{"formula": "AuSc4SiC2", "sg": "#187", "xc": "DFT-r2SCAN", "ρλ along the worst axis [×10⁻¹⁶ Ω m²]": 102}
{"formula": "PtCuAg2", "sg": "Pmm2", "xc": "DFT-r2SCAN", "ε1 at 633 nm": -7.3, "optical dielectric constant (imaginary part, 633 nm)": 18}
{"formula": "K8(H6TeO6)(P8O24)·2H2O", "sg": "#2", "xc": "DFT-r2SCAN", "modulus of rigidity [GPa]": 11.4, "E [GPa]": 30.2, "Poisson's ratio": 0.33, "calculated density [g/cm^3]": 2.55, "bulk modulus [GPa]": 27.2, "universal elastic anisotropy index": 2.2}
{"formula": "La2Zn3Sn6", "sg": "Cmcm", "xc": "DFT-r2SCAN", "Drude plasma energy ħΩ_p [eV]": 3.28, "Fermi-surface rms average of vF [×10⁵ m/s]": 6.45, "ρλ [×10⁻¹⁶ Ω m²]": 32.3, "minimum plasma frequency [eV]": 1.54, "max. plasma freq. [eV]": 3.94, "resistivity × MFP along the best axis [×10⁻¹⁶ Ω m²]": 23.1}
{"formula": "SnSr3S4", "sg": "#139", "xc": "r2SCAN+rVV10", "avg. Bader charge (Sr) [e]": 1.52, "avg. Bader charge (Sn) [e]": 1.01, "avg. Bader charge (S) [e]": -1.39}
{"formula": "Sn7Au4Sr3", "sg": "#12", "xc": "DFT-r2SCAN", "avg. Bader charge (Sr) [e]": 1.41, "avg. Bader charge (Au) [e]": -1.12, "avg. Bader charge (Sn) [e]": 0.04}
{"formula": "KCdBr2Cl", "sg": "P21/m", "xc": "r2SCAN with spin–orbit coupling", "SOC-induced valence-band spin splitting [meV]": 0.00, "valence-band spin-splitting constant [eV Å]": 0.00, "spin splitting of the conduction band [meV]": 0.00, "conduction band spin splitting parameter αc [eV Å]": 0.00}
{"formula": "Al2GaZnSr", "sg": "#107", "xc": "DFT-r2SCAN", "λ_dip (reflectance) [nm]": 450, "reflectance at the dip [%]": 56}
{"formula": "NbCu2LaBa2O8", "sg": "#140", "xc": "DFT-r2SCAN", "Neel temperature [K]": 200, "magnetic transition temperature from mean-field theory (MFT) [K]": 350, "paramagnetic Curie temperature θp [K]": -296, "magnon band width [meV]": 399, "speed of the fastest magnons [km s⁻¹]": 130}
{"formula": "Ca6Sn2NCl", "sg": "Fm-3m", "xc": "r2SCAN+rVV10", "average QTAIM atomic volume of Ca [Å3]": 15.2, "average QTAIM atomic volume of Sn [Å3]": 60.7, "average QTAIM atomic volume of N [Å3]": 18.3, "average QTAIM atomic volume of Cl [Å3]": 25.8}
{"formula": "RuMgLa2Ca", "sg": "#123", "xc": "DFT-r2SCAN", "ε2 at 3 eV excluding the intraband (Drude) term": 8.0, "ε2 at 5 eV excluding the intraband (Drude) term": 4.6}
{"formula": "C13H8BrClFNO", "sg": "#2", "xc": "r2SCAN+rVV10", "mean atomic volume [Å³/atom]": 11.3}
{"formula": "Ba3Bi2FeO9", "sg": "P-3m1", "xc": "r2SCAN+U", "avg. Bader charge (Ba) [e]": 1.60, "avg. Bader charge (Bi) [e]": 2.37, "avg. Bader charge (Fe) [e]": 1.94, "avg. Bader charge (O) [e]": -1.27}
{"formula": "CrGaNiO4", "sg": "#74", "xc": "r2SCAN+U", "maximum sphere-projected spin moment [μB]": 2.43, "altermagnetic stabilisation energy, min E_other − min EAM [meV per magnetic atom]": -6.6}
{"formula": "Cr3Na3GeSe8", "sg": "#166", "xc": "DFT-r2SCAN", "mean atomic volume [Å³/atom]": 22.0}
{"formula": "Pt4Sr2SbAs3", "sg": "#115", "xc": "DFT-HSE06", "calculated bandgap [eV]": 0.00}
{"formula": "NbCoTe2", "sg": "#64", "xc": "r2SCAN+rVV10", "electronic density of states at the Fermi level N(EF) [per eV per atom]": 0.54}
{"formula": "In2Rh4LaCa", "sg": "#187", "xc": "DFT-r2SCAN", "electronic density of states at the Fermi level N(EF) [per eV per atom]": 0.53}
{"formula": "Sc4NiCu2Ag", "sg": "R-3m", "xc": "DFT-r2SCAN", "elastic stiffness C11 [GPa]": 152, "elastic stiffness C12 [GPa]": 75.4, "elastic stiffness C13 [GPa]": 69.3, "elastic stiffness C33 [GPa]": 157, "elastic stiffness C44 [GPa]": 36.5, "elastic stiffness C14 [GPa]": -4.0}
{"formula": "Ru4CaAs12", "sg": "#204", "xc": "DFT-r2SCAN", "ε2 at 3 eV excluding the intraband (Drude) term": 22, "ε2 at 5 eV excluding the intraband (Drude) term": 13}
{"formula": "Co5FeTi4", "sg": "#123", "xc": "DFT-r2SCAN", "mean atomic volume [Å³/atom]": 13.0}
{"formula": "ZnLi4Cl6", "sg": "#9", "xc": "r2SCAN with spin–orbit coupling", "SOC-induced valence-band spin splitting [meV]": 0.00, "valence-band spin-splitting constant [eV Å]": 0.06, "spin splitting of the conduction band [meV]": 0.00}
{"formula": "LaB2O4Cl", "sg": "#2", "xc": "DFT-r2SCAN", "electron effective mass in a direction tilted 3 degrees from the c axis [m_e]": 36}
{"formula": "AuCoTi4", "sg": "#123", "xc": "DFT-r2SCAN", "local magnetic moment on Co [μB]": 1.22}